We ran r²SCAN+D3(BJ)-ATM+SOC on V4N3 (I4/mmm) (on the lattice of Nb4N3) and found that its near-Fermi-level density of states (DOS, window half-width ≈ 0.2 eV) is 0.934 states/eV per atom.
We ran hybrid DFT (HSE06) on CaMg3La2 (P4/mmm, tetragonal) (in the SrMg3La2 lattice) and found that its near-Fermi-level density of states (DOS, window half-width ≈ 0.2 eV) is 0.693 states/eV per atom.
We ran r²SCAN-L on IrPtCu (P4/nmm, tetragonal) and found that its near-Fermi-level density of states (DOS, window half-width ≈ 0.2 eV) is 0.681 states/eV per atom.
We ran hybrid DFT (HSE06) on HfIrSn (F-43m, cubic) and found that its near-Fermi-level density of states (DOS, window half-width ≈ 0.2 eV) is 0.951 states/eV per atom and its mean Fermi velocity ⟨v_F⟩ is 3.570 10⁵ m/s.
When TaSi4C5 (P3m1, trigonal) is calculated with GFN1-xTB (tight binding), the near-Fermi-level density of states (DOS, window half-width ≈ 0.2 eV) is 0.320 states/eV per atom.
When Hf2CdC (R-3m) is calculated with DFT (r2SCAN), the near-Fermi-level density of states (DOS, window half-width ≈ 0.2 eV) is 0.412 states/eV per atom.
We ran PBEsol+SOC on TiTaIn2 (P4/mmm, tetragonal) and found that its near-Fermi-level density of states (DOS, window half-width ≈ 0.2 eV) is 0.633 states/eV per atom.
When HfRh2Ga (I4/mmm, tetragonal) is calculated with DFT-PBEsol, the near-Fermi-level density of states (DOS, window half-width ≈ 0.2 eV) is 0.259 states/eV per atom, the mean Fermi velocity ⟨v_F⟩ is 7.199 10⁵ m/s, the Hill-averaged shear modulus G_H is 77.23 GPa, the Young's modulus E in the Hill approximation is 206.3 GPa, the elastic stiffness c11 is 270.0 GPa and the elastic stiffness c12 is 173.7 GPa.
When Ti2Rh (I4/mmm, tetragonal) ((100) in-plane biaxial strain of -1%) is calculated with hybrid DFT (HSE06), the near-Fermi-level density of states (DOS, window half-width ≈ 0.2 eV) is 0.319 states/eV per atom, the mean Fermi velocity ⟨v_F⟩ is 5.528 10⁵ m/s, the strain energy E_s is 3.348 meV/atom and the average in-plane stress (tensile positive) is -3.652 GPa.
When NbN (Cm) (on the lattice of WN) is calculated with AM05, the near-Fermi-level density of states (DOS, window half-width ≈ 0.2 eV) is 0.298 states/eV per atom and the mean Fermi velocity ⟨v_F⟩ is 3.252 10⁵ m/s.
When L12 TiRh3 (-1.5% strain applied along the [111] axis) is calculated with LDA (VWN), the near-Fermi-level density of states (DOS, window half-width ≈ 0.2 eV) is 0.924 states/eV per atom and the mean Fermi velocity ⟨v_F⟩ is 4.064 10⁵ m/s.
When KSe8 (I4/mmm, tetragonal) is calculated with DFT (r2SCAN), the near-Fermi-level density of states (DOS, window half-width ≈ 0.2 eV) is 0.499 states/eV per atom.
We ran DFT-PBEsol on Ir2CoNi (C2/m, monoclinic) and found that its near-Fermi-level density of states (DOS, window half-width ≈ 0.2 eV) is 1.364 states/eV per atom, its mean Fermi velocity ⟨v_F⟩ is 3.278 10⁵ m/s, its spin polarization near the Fermi level is -12.65 %, its Hill-averaged shear modulus G_H is 168.1 GPa, its Young's modulus E in the Hill approximation is 424.1 GPa and its largest local spin magnetic moment μ_spin is 1.519 μB.
We ran HSE12s+SOC on BaAs3 (C2/m) (-0.8% biaxial strain in the (001) plane) and found that its near-Fermi-level density of states (DOS, window half-width ≈ 0.2 eV) is 0.025 states/eV per atom.
We ran DFT-PBEsol on ordered Ti0.5Zr0.5Mo2 (F-43m, cubic) and found that its near-Fermi-level density of states (DOS, window half-width ≈ 0.2 eV) is 0.569 states/eV per atom.
When BaPdSbO6 (P312, trigonal) is calculated with rMS-RPBEl, the near-Fermi-level density of states (DOS, window half-width ≈ 0.2 eV) is 0.788 states/eV per atom.